Simulation summary

Compound & Space group & System & Functional & Remark & Result \\
\hline
PdTiSi & F$\bar{4}$3m & (110) surface plane, thickness t = 6.2 Å & PBEsol & - & ⟨d$_{NN}$⟩ 2.449 Å; z$_{max}$ − z$_{min}$ of the slab's atomic positions 4.119 Å; smallest interatomic separation 2.420 Å \\
zinc silicon nitride (ZnSiN$_{2}$) & R3m & (11$\bar{2}$0) surface plane, thickness t = 6.1 Å & PBEsol & - & ⟨d$_{NN}$⟩ 1.753 Å; z$_{max}$ − z$_{min}$ of the slab's atomic positions 5.273 Å; smallest interatomic separation 1.646 Å \\
barium dichloride (BaCl$_{2}$) & - & (001) thin film, ~9 Å thick, outermost Cl replaced by I & PBEsol & - & ⟨d$_{NN}$⟩ 3.069 Å; distance between the outermost atomic planes 9.117 Å; nearest-neighbour distance from a substitution site to the rest of the slab 3.350 Å \\
rock-salt strontium monosulfide & Fm$\bar{3}$m & (001) surface plane, thickness t = 8.9 Å & LDA & - & ⟨d$_{NN}$⟩ 2.928 Å; z$_{max}$ − z$_{min}$ of the slab's atomic positions 5.905 Å; smallest interatomic separation 2.904 Å \\
NaLaAg2Zn2 & Cm & (010) surface, 4.7 Å film & PBEsol & - & ⟨d$_{NN}$⟩ 2.749 Å; z$_{max}$ − z$_{min}$ of the slab's atomic positions 2.922 Å; smallest interatomic separation 2.558 Å \\
AlGaPSb & R3m & (11$\bar{2}$0) surface plane, thickness t = 8.2 Å & PBEsol & - & ⟨d$_{NN}$⟩ 2.428 Å; z$_{max}$ − z$_{min}$ of the slab's atomic positions 7.288 Å; smallest interatomic separation 2.341 Å \\
IrRu$_{2}$ & Immm & (100) surface plane, thickness t = 6.8 Å & PBE & - & ⟨d$_{NN}$⟩ 2.580 Å; z$_{max}$ − z$_{min}$ of the slab's atomic positions 5.141 Å; smallest interatomic separation 2.567 Å \\
MoReW$_{2}$O$_{8}$ & - & two-dimensional crystal & PBEsol & - & ⟨d$_{NN}$⟩ 2.028 Å; distance between the outermost atomic planes 2.437 Å; unit cell dimension a 5.674 Å; lattice parameter b 9.767 Å; mean Mo–neighbor distance (6 nearest neighbors) 2.046 Å; mean Re–neighbor distance (6 nearest neighbors) 2.035 Å \\
hexagonal La2O3 & P-3m1 & (0001) surface, 12.1 Å film & PBEsol & - & ⟨d$_{NN}$⟩ 2.411 Å; z$_{max}$ − z$_{min}$ of the slab's atomic positions 10.19 Å; smallest interatomic separation 2.334 Å \\
MoWGe$_{2}$Si$_{2}$ & Amm2 & (010) surface plane, thickness t = 7.0 Å & PBE & - & ⟨d$_{NN}$⟩ 2.556 Å; z$_{max}$ − z$_{min}$ of the slab's atomic positions 5.052 Å; smallest interatomic separation 2.514 Å \\
AlInNSb & P3m1 & (11$\bar{2}$0) surface plane, thickness t = 3.9 Å & PBEsol & - & ⟨d$_{NN}$⟩ 2.065 Å; z$_{max}$ − z$_{min}$ of the slab's atomic positions 3.288 Å; smallest interatomic separation 1.787 Å \\
zinc-blende aluminium antimonide & - & (110) surface plane, thickness t = 11.0 Å & r²SCAN & - & ⟨d$_{NN}$⟩ 2.660 Å; z$_{max}$ − z$_{min}$ of the slab's atomic positions 9.241 Å; smallest interatomic separation 2.639 Å \\
SrCo2As2 & I4/mmm & (101) surface, 11.3 Å film & PBE & - & ⟨d$_{NN}$⟩ 2.455 Å; z$_{max}$ − z$_{min}$ of the slab's atomic positions 10.21 Å; smallest interatomic separation 2.223 Å \\
BiSbTe$_{3}$ & R$\bar{3}$m & two-dimensional crystal, 3 layers thick & PBE+D3(BJ) & - & ⟨d$_{NN}$⟩ 3.059 Å; distance between the outermost atomic planes 27.68 Å; mean interlayer d-spacing 10.11 Å \\
NiPdGe$_{2}$ & Pmn2$_{1}$ & (100) surface plane, thickness t = 3.5 Å & PBEsol & - & ⟨d$_{NN}$⟩ 2.438 Å; z$_{max}$ − z$_{min}$ of the slab's atomic positions 2.678 Å; smallest interatomic separation 2.438 Å \\
MoW$_{6}$ & C2/m & (110) surface plane, thickness t = 13.0 Å & PBEsol & - & ⟨d$_{NN}$⟩ 2.646 Å; z$_{max}$ − z$_{min}$ of the slab's atomic positions 11.98 Å; smallest interatomic separation 2.527 Å \\
ScLa$_{3}$ & Imm2 & (100) surface plane, thickness t = 5.4 Å & PBEsol & - & ⟨d$_{NN}$⟩ 3.305 Å; z$_{max}$ − z$_{min}$ of the slab's atomic positions 3.681 Å; smallest interatomic separation 3.119 Å \\
InGaO$_{3}$ & R$\bar{3}$ & (0001) surface plane, thickness t = 9.4 Å & PBEsol & - & ⟨d$_{NN}$⟩ 1.984 Å; z$_{max}$ − z$_{min}$ of the slab's atomic positions 7.191 Å; smallest interatomic separation 1.908 Å \\
chalcopyrite AgInS2 & I-42d & (110) surface, 6.3 Å film & r²SCAN & - & ⟨d$_{NN}$⟩ 2.432 Å; z$_{max}$ − z$_{min}$ of the slab's atomic positions 4.819 Å; smallest interatomic separation 2.372 Å \\
L10 ZnPd & - & (101) surface plane, thickness t = 13.3 Å & PBE & - & ⟨d$_{NN}$⟩ 2.639 Å; z$_{max}$ − z$_{min}$ of the slab's atomic positions 11.27 Å; smallest interatomic separation 2.592 Å \\
hexagonal cadmium(II) telluride & - & (11$\bar{2}$0) surface plane, thickness t = 11.7 Å & PBE & - & ⟨d$_{NN}$⟩ 2.820 Å; z$_{max}$ − z$_{min}$ of the slab's atomic positions 9.705 Å; smallest interatomic separation 2.781 Å \\
CrSr$_{3}$N$_{3}$ & P6$_{3}$/m & (0001) surface plane, thickness t = 5.3 Å & PBE & doubtful & ⟨d$_{NN}$⟩ 2.093 Å; z$_{max}$ − z$_{min}$ of the slab's atomic positions 2.594 Å; smallest interatomic separation 1.730 Å \\
hexagonal iron monogermanide & - & (10$\bar{1}$0) surface plane, thickness t = 5.7 Å & PBE & - & ⟨d$_{NN}$⟩ 2.428 Å; z$_{max}$ − z$_{min}$ of the slab's atomic positions 4.362 Å; smallest interatomic separation 2.397 Å \\
ThCr2Si2-type Co$_{2}$LaP$_{2}$ & - & (101) surface plane, thickness t = 7.1 Å & PBEsol & - & ⟨d$_{NN}$⟩ 2.308 Å; z$_{max}$ − z$_{min}$ of the slab's atomic positions 5.956 Å; smallest interatomic separation 2.110 Å \\